Simulation summary

compound, space group, system, functional, remark, result, measured
alpha-MnSO4, -, -0.75% biaxial strain parallel to (100), LDA, -, electron effective mass m* 1.81 m0, -
LuPd4P2, P42/mnm, -, GGA-PBEsol, -, second-order elastic constant C33 191.1 GPa; second-order elastic constant C44 67.88 GPa; ν_VRH 0.416; polycrystalline longitudinal sound velocity 4.508 km/s; transverse acoustic velocity vT in polycrystalline form 1.709 km/s; Debye temperature from elastic wave velocities 232.0 K, -
tetragonal BiOBr, P4/nmm, -, PBE+D3(BJ), without LO-TO splitting, maximum zone-center phonon frequency (no LO-TO splitting) 452 1/cm, -
FeCoPdNi, Pmmm, -, GGA-PBEsol, -, mass density 9.868 g cm⁻³; mean nearest-neighbor separation 2.526 angstrom; length of lattice vector a 3.562 angstrom; unit-cell edge length b 3.582 angstrom; unit-cell edge length c 3.692 angstrom; average distance from the Pd site to its 12 nearest neighbors 2.554 angstrom, -
cubic PbTiO3, -, -, HSE, -, calculated bandgap 2.8 eV, -
ordered Ge1.5Si1.5N4, R3, -1.2% biaxial strain parallel to (0001), PET-OMAD-S (machine-learned potential), -, mean atomic volume 10 Å³/atom, -
Cu3Au-type PdCu3, -, +2% biaxial strain parallel to (111), PET-OMAD-S (machine-learned potential), -, minimum optical phonon frequency ω_min at the Γ point (imaginary modes negative) 126.6 1/cm, -
Pb2CGe, Pmn2_1, -, GGA-PBEsol, -, mass density 8.530 g cm⁻³; mean nearest-neighbor separation 2.399 angstrom; length of lattice vector a 4.014 angstrom; unit-cell edge length b 8.328 angstrom; unit-cell edge length c 5.812 angstrom; average first-shell bond length around the Pb site 2.343 angstrom, -
RhAgCuIn, Pmmm, -, vdW-DF-cx, -, electronic density of states near the Fermi level (within about 0.2 eV) 0.234 states/eV per atom; Fermi velocity averaged over the Fermi surface 6.857 10⁵ m/s, -
Ba2Ag2CTe, P-6m2, -, revPBE+D3(BJ), -, minimum optical phonon frequency ω_min at the Γ point (imaginary modes negative) -44.43 1/cm, -
Ba3GdRhO6, R-3c, -, PBE+U, -, maximum spin magnetic moment on a single atom 6.840 μ_B, -
ordered Sn0.75Si0.25O2, C2, -, SevenNet-l3i5 (machine-learned potential), -, mean atomic volume 13 Å³/atom, -
Cu2ZnGeTe4, I-42m, uniaxial strain ε = -1.5% along [001], r²SCAN, without LO-TO splitting, maximum zone-center phonon frequency (no LO-TO splitting) 223 1/cm, -
FeCo2NiB4, Amm2, -, r²SCAN, -, calculated bandgap 0.0 eV, -
matlockite (PbFCl), P4/nmm, -2% biaxial strain parallel to (100), GGA-PBEsol, -, static dielectric constant ε0 34, -
L12 TiCo3, Pm-3m, at 8 GPa, GGA-PBEsol, -, electronic density of states near the Fermi level (within about 0.2 eV) 1.240 states/eV per atom; Fermi velocity averaged over the Fermi surface 2.504 10⁵ m/s; spin polarisation of the electronic states near the Fermi level -18.28 %, -
InAl2Sb3, Cm, -, HSE06@PBE, -, calculated direct band gap 1.263 eV, -
Ta2O5, Cmmm, uniaxial strain ε = +0.8% along [100], r²SCAN, -, harmonic mean of the directional hole effective masses 2.128 m0; strain-induced change in total energy 0.726 meV atom⁻¹; σ_uniaxial (tensile > 0) 2.237 GPa, -
GaB4P4As, R3m, -, r²SCAN, -, mean atomic volume 14 Å³/atom, -
NaPb2LaTi4O12, P-42m, -, PBE0, -, calculated bandgap 3.7 eV, -
ordered TaS0.5Se1.5, R3m, -, LDA, doubtful: it includes the strain energy of another functional's geometry, energy relative to the Pm ordering -0.437 meV atom⁻¹, -
4H-ZnS, -, -0.75% biaxial strain parallel to (0001), r²SCANh, -, calculated bandgap 3.5 eV, "unstrained ZnS (4H, P63mc): band gap = 3.85 eV"
IrCo2, P-3m1, -, GGA-PBEsol, -, net spin moment 1.1 μB per atom, -
ordered Ge0.625Si0.375, P3m1, uniaxial strain ε = -0.8% along [11-20], Tersoff (force field), without LO-TO splitting, maximum zone-center phonon frequency (no LO-TO splitting) 503 1/cm, -
AgSbTi2O6, R3, -0.75% biaxial strain parallel to (0001), MACE-MPA-0 (machine-learned potential), -, mean atomic volume 14 Å³/atom, -
ordered Sn0.5Ge0.5O2, Cmmm, uniaxial strain ε = +1.5% along [100], AM05, -, mean atomic volume 11 Å³/atom, -
NbFeB, P-62m, -, GGA-PBEsol, -, heat of formation -0.6 eV/atom, -
SbGaSe2Te, -, "sheet, +1% biaxial strain in its plane", r²SCAN, doubtful, ionisation energy 4.5 eV, -
LiGaO2, Fd-3m, -, MS2, doubtful: it includes the strain energy of another functional's geometry, heat of formation -2.1 eV/atom, -
ordered GaTe0.5Se0.5, -, "2D sheet, uniaxial strain εxx = +4.5%, x ∥ shortest lattice vector", HSE, -, calculated direct band gap 1.752 eV, -
In2AlP3, P3m1, on the lattice of In2AlAs3, LDA, -, second-order elastic constant C33 107.0 GPa; second-order elastic constant C44 32.05 GPa; ν_VRH 0.191; polycrystalline longitudinal sound velocity 4.986 km/s; transverse acoustic velocity vT in polycrystalline form 3.083 km/s; Debye temperature from elastic wave velocities 342.6 K, -
Hf2SSeTe2, P3m1, -, rev-vdW-DF2, -, mass density 7.599 g cm⁻³; mean nearest-neighbor separation 2.755 angstrom; length of lattice vector a 3.691 angstrom; unit-cell edge length c 13.39 angstrom; average distance from the Hf site to its 6 nearest neighbors 2.767 angstrom, -